First-principles data

We ran HSE06 (partly with r²SCAN force constants) + T-matrix and Boltzmann transport on Cr at the Al position (Cr(Al)) in wurtzite aluminium nitride (charge state +1, 2 unpaired electrons, free-carrier scattering neglected, defect concentration 1 × 10²⁰ cm⁻³, directionally averaged) (remark: the same calculation in r2SCAN missed its lab check on dopants that give free carriers; the defect's scattering is probably a little low; leaves out scattering by the defect's spin or reorientation) and found that its LTC at 300 K with a 20 nm boundary MFP is 31.1 W/mK, its LTC at 300 K with a 100 nm boundary MFP is 70.1 W/mK and its LTC at 300 K with a 1000 nm boundary MFP is 131 W/mK.
We ran r²SCAN + T-matrix and Boltzmann transport on Bi at the Si position (Bi(Si)) in 3C-carborundum in F4̄3m, cubic (q = +1, defect density 1×10²⁰ cm⁻³, without phonon-carrier scattering) (remark: this method missed its lab check on dopants that give free carriers) and found that its phonon thermal conductivity at 300 K with the defect's mass mismatch but unchanged force constants is 170 W/mK.
We ran r²SCAN + T-matrix and Boltzmann transport on W at the Ga position (W(Ga)) in IGZO in R3m, rhombohedral (ordered structure, charge state +3, phonon-carrier scattering neglected, directionally averaged) (remark: this method missed its lab check on dopants that give free carriers; the defect's scattering is probably a little low; the real, disordered material conducts heat much less well) and found that its lattice thermal conductivity at 300 K for a defect concentration of 1 × 10¹⁷ cm⁻³ is 24.8 W/mK, its phonon thermal conductivity at 300 K and a defect density of 1 × 10¹⁸ cm⁻³ is 24.6 W/mK, its κ_L at 300 K with 1 × 10¹⁹ defects/cm³ is 23.5 W/mK, its lattice thermal conductivity (LTC) with 1 × 10^20 defects/cm^3 at T = 300 K is 17.7 W/mK and its phonon thermal conductivity at 300 K and a defect density of 1 × 10²¹ cm⁻³ is 9.00 W/mK.
When Ge at the Si position (Ge(Si)) in beta-trisilicon tetranitride in P6₃/m, hexagonal (neutral defect, directionally averaged) is calculated with r²SCAN + T-matrix and Boltzmann transport (remark: this method missed its lab check; this method makes the pure crystal's conductivity far too high), the lattice thermal conductivity at 300 K for a defect concentration of 1 × 10¹⁷ cm⁻³ is 205 W/mK, the phonon thermal conductivity at 300 K and a defect density of 1 × 10¹⁸ cm⁻³ is 202 W/mK, the κ_L at 300 K with 1 × 10¹⁹ defects/cm³ is 179 W/mK, the lattice thermal conductivity (LTC) with 1 × 10^20 defects/cm^3 at T = 300 K is 107 W/mK and the phonon thermal conductivity at 300 K and a defect density of 1 × 10²¹ cm⁻³ is 44.2 W/mK.
When Y on Ga's site in β-Ga2O3 in C2/m (octahedral Ga site, neutral, 1e20 defects/cm³, averaged over directions) is calculated with PBEsol (partly with r²SCAN force constants) + T-matrix and Boltzmann transport (remark: the same calculation in r2SCAN missed its lab check), the LTC at 300 K with a 20 nm boundary MFP is 5.17 W/mK, the LTC at 300 K with a 100 nm boundary MFP is 7.87 W/mK and the LTC at 300 K with a 1000 nm boundary MFP is 11.4 W/mK.
When interstitial W in zinc-blende GaAs in F-43m (neutral) is calculated with PBEsol (partly with r²SCAN force constants) + T-matrix and Boltzmann transport (remark: the same calculation in r2SCAN missed its lab check; from a small supercell, whose images affect the defect strongly; the force constants are rough), the lattice thermal conductivity at 300 K for a defect concentration of 1 × 10¹⁷ cm⁻³ is 35.8 W/mK, the phonon thermal conductivity at 300 K and a defect density of 1 × 10¹⁸ cm⁻³ is 34.5 W/mK, the κ_L at 300 K with 1 × 10¹⁹ defects/cm³ is 27.8 W/mK, the lattice thermal conductivity (LTC) with 1 × 10^20 defects/cm^3 at T = 300 K is 14.9 W/mK and the phonon thermal conductivity at 300 K and a defect density of 1 × 10²¹ cm⁻³ is 5.74 W/mK.
When C at the B position (C(B)) in c-boron monophosphide (1 × 10²⁰ cm⁻³ neutral defects, each with 1 unpaired spin) is calculated with HSE06 (partly with r²SCAN force constants) + T-matrix and Boltzmann transport (remark: the same calculation in r2SCAN missed its lab check; leaves out scattering by the defect's spin or reorientation; from a small supercell, whose images affect the defect strongly), the phonon thermal conductivity at 300 K with the defect's mass mismatch but unchanged force constants is 535 W/mK and the phonon thermal conductivity at 300 K with defect-induced force-constant changes but no mass difference is 456 W/mK.
When a substitutional Hf atom (Hf(C)) in diamond (carbon) (neutral defects at 1e20 cm⁻³) is calculated with HSE06 (partly with r²SCAN force constants) + T-matrix and Boltzmann transport (remark: the same calculation in r2SCAN missed its lab check; from a small supercell, whose images affect the defect strongly), the LTC at 300 K with a 20 nm boundary MFP is 60.0 W/mK, the LTC at 300 K with a 100 nm boundary MFP is 150 W/mK and the LTC at 300 K with a 1000 nm boundary MFP is 252 W/mK.